Simulation summary

According to DFT-PBE, a monoclinic Ti<sub>5</sub>Nb(010) slab (space group Cm, #8) (8.5 Å film) has a surface energy σ of 1.90 J/m².

At the DFT-PBE level, a cubic CoMn(110) slab (space group Pm-3m, #221) (6.0 Å film) (remark: doubtful: it includes the strain energy of another functional's geometry) shows a surface energy σ of 2.64 J/m².

According to DFT-PBE, an orthorhombic Si<sub>3</sub>C<sub>2</sub>Ge(110) slab (space group C222<sub>1</sub>, #20) (13.7 Å film) has a surface energy σ of 1.18 J/m².

According to r2SCAN+SOC, an orthorhombic HfTiN(010) slab (space group Cmmm, #65) (15.0 Å film) (remark: doubtful: it includes the strain energy of another functional's geometry) has a surface energy σ of 2.81 J/m².

According to revPBE, a tetragonal CuAl(110) slab (space group P4/mmm, #123) (8.2 Å film) (remark: doubtful: it includes the strain energy of another functional's geometry) has a surface energy σ of 1.00 J/m².

According to DFT (r2SCAN), the (111) surface of Rb2PtI6 (space group Fm-3m) (19.3 Å film) has a surface energy σ of 0.07 J/m².

At the DFT (LDA) level, a monoclinic CdBiS<sub>2</sub>Br(110) slab (space group C2/m, #12) (7.8 Å film) (remark: doubtful: it includes the strain energy of another functional's geometry) shows a surface energy σ of 0.42 J/m².

According to PET-OMAD-S (machine-learned potential), an orthorhombic TiCu<sub>2</sub>(001) slab (space group Cmcm, #63) (8.7 Å film) has a surface energy σ of 1.70 J/m².